Si(001) with an overlayer of SiO$_{2}$ (model 3), Si atom (bonded to 4 O at 1.62 to 1.63 Å; 4.1 Å into the amorphous SiO2 from the interface) in a stack / HSE06 ΔSCF (remark: atoms' shifts narrowly missed their lab check; one small model of the interface; the frozen core made Si's shifts 12% too large in test molecules; includes this model's interface dipole) / Si 2p core-level shift with respect to the mean binding energy in the silicon interior: 4.41 eV
amorphous In-Ga-Zn oxide (In:Ga:Zn = 3:1:1), Ga atom (bonded to 4 O at 1.82 to 1.85 Å), defect-free, quenched sample 4 / r2SCAN meta-GGA (remark: such values missed their lab check; a learned potential made the glass) / ⁷¹Ga quadrupolar coupling constant C_Q: 10.9 MHz / quadrupolar asymmetry: 0.56
one Ru atom on free-standing monolayer 1H-MoTe2 with O in place of one Te of the upper face / r2SCAN+rVV10 (remark: not checked against measurements; assumes that the spin changes freely) / trans-sheet penetration energy barrier measured from the deepest adsorption or binding site: 1.75 eV
amorphous oxide with a metal composition of In:Ga:Zn = 3:1:2, O atom (bonded to 2 In and 2 Zn at 1.94 to 2.18 Å), pristine, quenched model 1 / HSE06 on r2SCAN geometries (remark: such values missed their lab check; a learned potential made the glass) / ¹⁷O quadrupolar coupling constant C_Q: 2.22 MHz
diffusion of the Sc vacancy along the coincidence interface of Al3Sc(111) with Si-terminated 3C-SiC(111), periodic interface cell with 4:13 surface cells, 13.9° between the lattices, SiC strain 4.1% × 4.1% / r2SCAN meta-GGA (remark: this method missed its lab check; an idealized interface) / migration barrier E$_{m}$, [10-1] direction: 2.46 eV / migration barrier E$_{m}$, [-12-1] direction: 2.46 eV / minimum migration barrier over directions, relative to the bulk value: -1.42 eV / migration barrier in the easiest direction minus the bulk's, plus the segregation energy: -2.00 eV
gaseous CF2=C=CF2, name: tetrafluoroallene / B2GP-PLYP-D3(BJ)//ωB97X-D3(BJ) (remark: not checked against measurements) / vertical detachment energy of the anion: 1.80 eV
a-SiO$_{2}$ (4.1 OH/nm²), H2 adsorbed on a full inhibitor layer of 1,2,4-triazole (bound by triazole + OH* → C2H2N3* + H2O; 3.4 per nm²), supercell area of 1.45 nm² / transition-state theory on HSE06-D3(BJ)//r2SCAN+rVV10 (remark: r2SCAN+rVV10 missed its lab check on layers' densities and losses; one patch of a glass that a learned potential made; the slab has a lower form) / 150 °C rate constant for desorption as the intact molecule, as log10(k/s⁻¹): 12.7 / 250 °C rate constant for desorption as the intact molecule, as log10(k/s⁻¹): 12.8 / 350 °C rate constant for desorption as the intact molecule, as log10(k/s⁻¹): 12.8 / 450 °C rate constant for desorption as the intact molecule, as log10(k/s⁻¹): 12.9
lithium–tungsten neutral-atom pair in isolation, lowest electronic state found, head-on collision, vs. center-of-mass energy / scalar-relativistic MP2 (remark: not checked against measurements; lacks spin-orbit coupling, which matters here) / distance of closest approach r$_{0}$ at E = 10 eV: 1.251 Å / distance of closest approach r$_{0}$ at E = 30 eV: 0.995 Å / distance of closest approach r$_{0}$ at E = 100 eV: 0.740 Å
Si(100)-(2×1), with one H on each dimer atom, reaction Si-H* + Si3H8 → Si-SiH3* + SiH3(SiH3), 1.18 nm² cell, gas at 10 Pa / transition-state theory on optB88-vdW//r2SCAN+rVV10 (remark: r2SCAN+rVV10 missed its lab check on sticking probabilities) / log10 of the net rate per site in s⁻¹ at 150 °C, ignoring competing reactions: -20.6 / log10 of the net rate per site in s⁻¹ at 250 °C, ignoring competing reactions: -16.7 / log10 of the net rate per site in s⁻¹ at 350 °C, ignoring competing reactions: -14.0 / log10 of the net rate per site in s⁻¹ at 450 °C, ignoring competing reactions: -12.1
gas-phase reaction NH3 + cyclo[CH2SiH2CH2SiH2] → CH3SiH2CH2SiH2NH2, second reactant: a molecular model of a carbosilane ring of two Si; surface modeled: a low-k organosilicate / PW6B95-D3(BJ)//ωB97X-D3(BJ) (remark: not checked against measurements) / enthalpy of reaction at 298 K: -123.5 kJ/mol
gaseous Nb(OMe), name: methoxoniobium / ωB97M-V//ωB97X-D3(BJ) / Nb 5s character of the added electron's orbital in the geometry-optimised anion: 87 % / fraction of the relaxed anion's excess-electron orbital outside the occupied free-atom shells: 9 % / RMS orbital radius of the additional electron in the relaxed negative ion: 2.8 Å
pyrrole adsorbed on bare RuAl(110), molecular adsorbate, areal density 1.00 nm⁻² / r2SCAN+rVV10 / q$_{ads}$ (Bader, net): -0.69 e / ΔWF on adsorption: -1.00 eV
the aqueous cleavage of the Ge-Ge bond of GeHF2-GeH3 (a cluster model of germanium) by F⁻, 3 further explicit waters, etchant at 1 mol/L, associative path / ωB97M-V/SMD//B3LYP-D4 (remark: this method missed its lab check) / G(reactant complex) − G(separated reactants) at 25 °C: 37.0 kJ/mol / free energy of intermediate 1 (adduct) at 25 °C with respect to the separated reactants: 8.0 kJ/mol / G$_{rel}$(TS2) at 25 °C (Ge–O bond making, isolated reactants = 0): 61.7 kJ/mol / relative Gibbs energy of the adduct INT2 (25 °C, separated reactants as zero): 57.4 kJ/mol / Gibbs energy of the third transition state relative to the separated reactants (Ge-Ge breaks, 25 °C): 125.5 kJ/mol / relative Gibbs energy of IM3 at 25 °C (bond broken, new group bound to the center, separated reactants = 0): 111.1 kJ/mol
homogeneous gas reaction TiF$_{4}$ + H → TiF$_{3}$ + HF (abstraction by H) / transition-state theory with Eckart tunneling on CCSD(T)//ωB97X-D3(BJ) (remark: not checked against measurements; its basis overbinds saddles with such heavy atoms, so the barrier is probably too low) / log₁₀ of the second-order rate constant (cm³ molecule⁻¹ s⁻¹) in the infinite-pressure limit at 100 °C: -22.4 / log₁₀ of the second-order rate constant (cm³ molecule⁻¹ s⁻¹) in the infinite-pressure limit at 200 °C: -19.8 / log₁₀ of the second-order rate constant (cm³ molecule⁻¹ s⁻¹) in the infinite-pressure limit at 300 °C: -18.0 / log₁₀ of the second-order rate constant (cm³ molecule⁻¹ s⁻¹) in the infinite-pressure limit at 400 °C: -16.8
Sn_Ga with added F near the a-Al$_{2}$O$_{3}$/a-InGaZnO$_{4}$ interface, d$_{int}$ = 0.6 Å (in a-InGaZnO$_{4}$, from interface #1) / HSE06 hybrid DFT (remark: one site in one model; includes a wider rearrangement of the stack; this method missed its lab check) / ε(+2/0) − E$_{VBM}$, a-InGaZnO$_{4}$: 1.07 eV
cyclo[CCH(O)CHCHCHCH](ads) + O(ads) → cyclo[CCH(O)CCHCHCH](ads) + OH(ads) on Mo(111) / rev-vdW-DF2 / length of the breaking C-H bond in the transition state: 1.43 Å / TS H···O distance (bond formation): 1.17 Å / transition-state imaginary-mode wavenumber with immobile slab atoms, sign dropped: 1243 cm⁻¹ / net Bader charge of the adsorbate at the transition state: -2.63 e / ΔZPE‡ (forward): -0.13 eV
a-SiOₓ (x = 1.5, Si$_{44}$O$_{66}$ model), reaction Si-Si + NH3 → Si-NH2 + H-Si of one molecule with one Si-Si bond, selected typical bond: 2.33 Å, target Si coordination: 3 O and 1 Si, leaving Si coordination: 1 O and 3 Si, angles to the bond at the leaving atom: 104°, 108°, 114° / PBE0-D3(BJ) on r2SCAN+rVV10 geometries (remark: the glass is a bond-switching model; the highest of 2 saddles) / theoretical E$_{g}$ (Γ point, TS): 4.70 eV
vanadium–zinc neutral-atom pair in isolation, most stable electronic state found within the spin-unrestricted approach / scalar-relativistic LDA (remark: unlike r2SCAN's) / difference between the numbers of majority- and minority-spin electrons at 1.1 Å: 3
polar orthorhombic zirconia, Cu$_\text{Zr}$ defect, under the most favourable growth conditions for the dopant, Δμ_Cu = -0.47 eV and Δμ_Zr = -8.99 eV relative to the elemental phases / r2SCAN with HSE06 band edges (remark: not checked against measurements) / energy of formation for net charge -2 with the electron chemical potential at the VBM: 6.41 eV / energy of formation for net charge -3 with the electron chemical potential at the VBM: 10.12 eV / midgap formation energy: 0.91 eV
fluorinated wurtzite ZnO(10-10), with 11.9 F per nm², ligand transfer F* + SiHCl(CH3)2 → H* + SiFCl(CH3)2, which hands H to a top Zn atom (originally bonded to 4 F and 1 O), 1.34 nm² cell / r2SCAN+rVV10 (remark: other bonds change too; the surface is metastable, as it has a lower form) / ZPVE correction to the activation barrier from the adsorbed state: -0.03 eV / ZPE correction to E$_{TS}$ (referenced to separated reactants): 0.01 eV / ZPVE correction to ΔE$_{rxn}$ (separated products relative to separated reactants): -0.02 eV
the aqueous oxidation of the Si-C bond of Si(OH)3-CH2SiH3 (a cluster model of SiC or SiCO) by H2O2 with F⁻, 3 further explicit waters, etchant at 1 mol/L, its parts already together, multistep oxidation / LC-ωPBE-D3(BJ)/SMD//B3LYP-D4 (remark: this method missed its lab check) / activation free energy at 25 °C (largest rise from the reactants or any earlier minimum): 181.8 kJ/mol / log10(k$_{Eyring}$/s⁻¹) per bond at 25 °C with 1 mol/L pre-associated etchant: -19.1
extra Mg atom in fluorosilicate glass (SiOF) with 7% F, charge state +2, averaged over cells / DD-PBE0 on r2SCAN geometries (remark: not checked against measurements; the glass is a bond-switching model) / migration energy barrier to a distance of 10 Å, referenced to the lowest site: 1.31 eV
unimolecular decomposition of SbOF(g) to SbF(g) and O(g) / ωB97M-V//ωB97X-D3(BJ) (remark: not checked against measurements) / bond dissociation energy at 0 K: 4.59 eV
initially bare TiN(100), then modified (added Cl: 1.4 per nm²), recoil ejection of Cl from the surface, kick along the outward normal to the Cl atom, which has 1 Cl-Ti bond to the surface and is outermost, 0.71 nm² cell at 0 K / r2SCAN molecular dynamics (remark: not checked against measurements; the fragment may still share charge with the slab where its flight was stopped) / minimum recoil energy for ejection: 4.34 eV / ratio of the recoil energy threshold to the removal energy with atoms held fixed: 0.96
B on N's site beside a vacancy of N in free-standing monolayer h-BN / dielectric-dependent range-separated hybrid r2SCAN / favoured charge state q for E$_{F}$ in the middle of the gap: 0.00 e / largest stable q (signed): 1 e / lowest accessible stable charge state q: -1 e
dissociative attachment of a free electron to CHF$_{2}$O (gas phase, products COF$_{2}$⁻ and H), parent molecule: difluoromethoxy radical / B2GP-PLYP-D3(BJ)//ωB97X-D3(BJ) (remark: not checked against measurements) / thermochemical threshold at 0 K: 0.07 eV
pristine α-Al$_{2}$O$_{3}$(0001), Cl atom (bonded to Al of the surface) of the adsorbed product of the step MoCl5 → MoCl4* + Cl*, areal coverage of 0.73 per square nanometer / r2SCAN on r2SCAN+rVV10 geometries (remark: the product may have lower forms) / Q$_{Bader}$ of Cl (ground state): -0.81 e / Bader atomic charge q(Cl) in the core-hole final state, hole charge counted: 0.02 e / core-hole-induced increase in the adsorbate's Bader electron count (overestimates CT): 0.19
cubic indium phosphide (F-43m), Fe$_\text{In}$ defect, total spin moment of 5 μB in the 0 charge state and 4 μB in the -1 charge state / r2SCAN meta-GGA (remark: this level is far from its measurements; such energies were too low in their lab check) / vertical emission energy for radiative electron capture at charge state 0: 0.23 eV / E$_{abs}$ for electron photoemission to the conduction band from q = -1 (vertical): 0.41 eV / vertical emission energy for radiative capture of a hole by the defect in charge state -1: 0.62 eV / vertical photoionisation energy for hole release from charge state 0: 0.80 eV
crystalline germanium (Fd-3m) with 3.4×10²⁰ cm⁻³ of silicon impurities occupying 0.781% of the lattice sites, non-SOC calculation, ordered array of neutral impurities, host at its undoped r2SCAN lattice constants, conduction band edge defined at L / LAK on r2SCAN geometries (remark: not checked against measurements) / dopant scattering strength for electrons 0.02 eV from the band edge at scattering vector 0.96 Å⁻¹, as rms matrix element times cell volume: 14 eV Å³
Al on the Si site at the (110) twin boundary in MnP-type NiSi, solute coverage of one atom per 0.68 nm² / r2SCAN meta-GGA (remark: not checked against measurements; the fracture surfaces are metastable) / Rice-Wang strengthening energy per solute atom (positive = strengthening, negative = embrittling), solute in its most stable site on either fracture surface: 0.36 eV / solute-induced change in work of separation, with the solute at its most stable site on either fracture surface: 0.08 J/m^2 / surface segregation energy from a substitutional site in bulk NiSi, solute at its most stable site on either fracture surface (negative if bound): 0.03 eV
Ti(SiH$_{3}$)Cl$_{2}$⁺ (rearranged) + Cl + 2e⁻ channel in the electron ionization of gas-phase Ti(SiH$_{3}$)Cl$_{3}$ / ωB97M-V//ωB97X-D3(BJ) (remark: not checked against measurements; unsure, as CCSD(T) disagrees) / thermochemical threshold at 0 K: 11.71 eV
surface reaction CH$_{3}$CHC(O)CHCCC* + O* ⟶ CH$_{2}$CHC(O)CHCCC* + OH* on the Ir(211) slab / RPBE//rev-vdW-DF2 / E$_{a}$ relative to separately adsorbed reactants: 2.07 eV